First-principles data

compound	symmetry	functional	remark	energy of mixing from PbSnSSe and PbSnSTe in the R3m structure [meV/atom]
rhombohedral ordered PbSnSTe0.75Se0.25	R3m	HSE06	doubtful: it includes the strain energy of another functional's geometry	3.241